Simulation summary

[HSE06 on r2SCAN geometries] amorphous InGaZnO4 generated with a cooling rate of 3 K/ps, Zn atom (bonded to 5 O at 1.97 to 2.42 Å), defect-free, melt-quenched sample 3 (remark: such values missed their lab check; a learned potential made the glass): electric quadrupole interaction constant C_Q(⁶⁷Zn) = 21.0 MHz